First-principles data

YAuAl2 (space group Cmcm) by DFT (r2SCAN) → intrinsic resistivity at 300 K 21.2 micro-ohm cm
tetragonal Al$_4$Zn$_3$La$_2$Mg (space group P$\bar{4}$m2, no. 115) by DFT-PBEsol → intrinsic resistivity at 300 K 22.1 micro-ohm cm
hexagonal WNbCSn (space group P$\bar{6}$m2, no. 187) by DFT-PBEsol → intrinsic resistivity at 300 K 35.9 micro-ohm cm
tetragonal Al$_4$AgNi$_2$Co (space group P4/mmm, no. 123) by DFT (r2SCAN) → intrinsic resistivity at 300 K 12.1 micro-ohm cm
cubic Si$_4$C$_3$Ge (space group P$\bar{4}$3m, no. 215), under biaxial strain of +1.5% in the (001) plane by DFT (r2SCAN) (remark: doubtful) → intrinsic resistivity at 300 K 49.1 micro-ohm cm
tetragonal NbTi$_2$ZrGe$_2$ (space group P4mm, no. 99) by DFT-PBEsol → intrinsic resistivity at 300 K 34.9 micro-ohm cm
Sc3ZrN4 (space group Cmmm) by DFT-PBEsol → intrinsic resistivity at 300 K 10.5 micro-ohm cm
L12 Pd$_3$Y (space group Pm$\bar{3}$m, no. 221) by DFT (r2SCAN) → intrinsic resistivity at 300 K 6.9 micro-ohm cm
orthorhombic Ti$_2$TaHfN$_4$ (space group Pmm2, no. 25) by DFT (r2SCAN) → intrinsic resistivity at 300 K 29.4 micro-ohm cm
rhombohedral AgZn (space group R$\bar{3}$m, no. 166), using the AuAg cell parameters by DFT (r2SCAN) → intrinsic resistivity at 300 K 9.7 micro-ohm cm [experiment: unstrained AgZn (phase not stated): resistivity 6.2 μΩ cm (298 K)]
Hf4SiC2As (space group P-6m2) by DFT-PBEsol → intrinsic resistivity at 300 K 24.5 micro-ohm cm
orthorhombic Nb$_2$TaTi (space group Pmmm, no. 47) by DFT-PBEsol → intrinsic resistivity at 300 K 33.1 micro-ohm cm